Simulation summary

Crystal	Symmetry	System	Theory	Remark	Result
pristine p(2×2)-reconstructed Ge(100) with buckled dimers	-	C atom (bonded to H, O and 2 C) of intact adsorbed AlMe2(OiPr), surface coverage 0.78 nm⁻²	PBEsol ΔSCF on r2SCAN+rVV10 geometries	its lab check passed, but had no case like this	core-level C 1s binding energy (from the vacuum level of the adsorbate-free surface, calibrated to one measured line) 291.20 eV
dissociation of adsorbed SiHCl3 into adsorbed SiHCl2 and adsorbed Cl on Si-terminated MnP-type RhSi(011) (axes b < a < c) precovered with 12.6 Si atoms/nm²	-	slab cell with a surface area of 1.58 nm²	harmonic transition-state theory on rev-vdW-DF2	this method missed its lab check on clean surfaces' barriers; the search may have missed a lower arrangement of the layer; the saddle is mainly another motion than the bond's breaking	log10 of the forward rate constant in s⁻¹ (200 °C) 7.9; log10 of the forward rate constant in s⁻¹ (300 °C) 8.7; log10 of the forward rate constant in s⁻¹ (400 °C) 9.2; log10 of the reaction probability per collision from the gas (300 °C) -3.7
third transition state in the aqueous cleavage of the Si-O bond of Si(CH3)(OH)2-OSiH3 (a cluster model of a low-k organosilicate) by HF	-	4 further explicit waters, etchant at 1 mol/L, associative path; at this point: Si-O breaks	B3LYP-D4/C-PCM	-	Si-O distance (bond to the leaving group) 2.330 Å; magnitude of the imaginary frequency 119 cm-1
SiC	P6_3mc, No. 186	substitutional P on the Si site at the C core of the basal 90° Shockley partial dislocation, 4H polytype, Burgers vector 1/3⟨1-100⟩, line along ⟨11-20⟩, glide plane (0001), core structure: glide set, with the single-period reconstruction, one defect per 12.3 Å of line	HSE06 on r2SCAN geometries	the same calculation in r2SCAN missed its lab check in Si; the clean core has a lower form, which was corrected for	binding energy to the dislocation (positive if they attract, Fermi level 0.51 eV above the valence band) 0.32 eV; binding energy to the dislocation (positive if they attract, Fermi level 2.61 eV above the valence band) 0.76 eV